When Al5P2As2Bi [No. 160] is calculated with HSE06 (remark: doubtful), the computed VBM–CBM gap is 0.3 eV. We ran r2SCAN on K4IBrCl2F4 [No. 38] (-4.5% biaxial strain in the (001) plane) and found that its computed VBM–CBM gap is 2.2 eV. When MnZr3O [No. 221] (-3% uniaxial strain along [110], other dimensions held) is calculated with HSE06, the computed VBM–CBM gap is 0.0 eV. When CaLaAg2 [Fm-3m] is calculated with LDA, the computed VBM–CBM gap is 0.0 eV. We ran HSE06 on Ta3HfC4 [No. 221] and found that its computed VBM–CBM gap is 0.0 eV. We ran r2SCAN+D4 on GaIn3Ca2Te8 [No. 6] and found that its computed VBM–CBM gap is 1.0 eV. We ran HSE06+D3 on TlHTe [No. 2] and found that its computed VBM–CBM gap is 1.0 eV. We ran TASK on pyrite-type GeN2 [Pa-3] and found that its computed VBM–CBM gap is 3.4 eV. When Ba3SSe2 [No. 71] (on the lattice of Sr3SSe2) is calculated with HSE06, the computed VBM–CBM gap is 2.4 eV. When GaInSeTe [No. 156] (-1.5% biaxial strain in the (0001) plane) is calculated with HSE06+D3, the computed VBM–CBM gap is 1.0 eV. When BiNaK2 [No. 194] (-3% biaxial strain in the (0001) plane, other dimensions held) is calculated with r2SCANh, the computed VBM–CBM gap is 0.7 eV. When TiCdSO6 [No. 149] is calculated with GW (G0W0@r2SCAN), the computed VBM–CBM gap is 3.8 eV.